| Compound | Space group | Case | experiment | Functional | Remark | Result |
|---|---|---|---|---|---|---|
| MoWNbSi6 | I4mm | neutral antisite Mo on the W sublattice (MoW), supercell of 36 atoms | - | BLYP | - | mean density of states in a window of roughly ±0.4 eV centred on E_F 0.227 states/eV per atom |
| Li4SO3 | P3m1 | - | - | PBE | - | ΔE_f -1.23 eV atom⁻¹ |
| NbTaCN | I-4m2 | - | - | PET-OMAD-S (machine-learned potential) | - | V/N 10.7 Å^3/atom |
| Pd2SrGe2 | I4/mmm | - | - | MS2 | - | mean density of states in a window of roughly ±0.4 eV centred on E_F 0.535 states/eV per atom |
| magnesium ferrite (MgFe2O4) | Fd-3m | - | - | PBEsol | not the ground state; doubtful | mean density of states in a window of roughly ±0.4 eV centred on E_F 0.580 states/eV per atom |
| TeSe5 | P1 | neutral H in an interstitial position (H_i), supercell of 36 atoms | - | PBE+D3 | doubtful: the moment doesn't fit the electron count, so bands are partly filled on this k-mesh | net spin magnetisation per cell 0.643 μ_B; maximum spin magnetic moment on a single atom 0.098 μ_B |
| Nb2PbBaO6 | P4/mmm | neutral Pb-site vacancy (VPb), supercell of 40 atoms | - | PBE | - | mean density of states in a window of roughly ±0.4 eV centred on E_F 0.242 states/eV per atom |
| TaAsBr | R3m | two-dimensional crystal, 4 monolayers | - | PBE+D3(BJ) | doubtful | work function 3.86 eV |
| AuZn | P63/mmc | (10-10) surface, 6.8 Å film | - | PBEsol | - | mean density of states in a window of roughly ±0.2 eV centred on E_F 0.293 states/eV per atom |
| silicon carbide (SiC) | Cm | (010) slab, 7.2 Å thick film | SiC (phase not stated): mean surface energy 2.8 J/m² (ceramic) | PBEsol | - | γ_surf 1.13 J/m² |
| cadmium stannate (Cd2SnO4) | Pbam | - | - | HSE06@PBE | - | calculated electronic band gap 2.01 eV |
| ZnHg2TeS2 | Imm2 | - | - | PBE | - | ΔE_f -0.31 eV atom⁻¹ |
| 1T-platinum disulfide | - | two-dimensional crystal, 3 monolayers | - | PBE | - | CBM depth below vacuum 4.77 eV |
| AlGa2As3 | Imm2 | substitutional Fe impurity at the Ga site (FeGa), site fraction 1/10 | - | PBEsol | - | ΔE_sub 2.02 eV |
| MoWB4 | P-6m2 | substitutional vanadium impurity at the W site, doped with 16.7% vanadium | - | PBE | - | mean density of states in a window of roughly ±0.4 eV centred on E_F 0.288 states/eV per atom |
| δ-hafnium nitride | - | - | formation enthalpy -88.2 kcal/mol, or -1.91 eV/atom (B1, 298 K) | LDA | - | ΔE_f -2.19 eV atom⁻¹ |
| VMoN2 | P63/mmc | neutral N vacancy, 32-atom cell, from the pure elements | - | PET-OMat-S (machine-learned potential) | - | formation energy 2.19 eV |
| NiAl | R-3m | (10-10) surface, 3.9 Å film | - | r²SCAN+rVV10 | - | γ_surf 1.97 J/m² |
| Cd2CaP2(11-20) slab | P-3m1 | 4.3 Å thick film | - | PBE | - | CBM depth below vacuum 3.49 eV |
| PdSe2 | Pa-3 | Co substituting for Pd, 12.5% Co | - | vdW-DF2 | - | mean density of states in a window of roughly ±0.4 eV centred on E_F 0.660 states/eV per atom |
| silicon (Si) | I-43m | P at a substitutional site (PSi) (site 2 of 4), doped with 2.17% phosphorus | - | HSE06 | - | maximum spin magnetic moment on a single atom 0.019 μ_B |
| TiGeO4 | P63mc | - | - | GW (G0W0 from PBEsol) | - | calculated electronic band gap 7.12 eV |
| rock-salt BaO | Fm-3m | neutral Ba vacancy, 32-atom cell, Ba-rich | - | SevenNet-l3i5 (machine-learned potential) | - | formation energy 5.39 eV |
| TlMo3Te3 | P63/m | - | a = 9.441 Å | PBE | - | lattice constant a 9.745 Å; lattice constant c 4.609 Å; calculated density 7.665 g/cm^3; mean nearest-neighbour distance 2.877 Å; shortest interatomic distance 2.656 Å |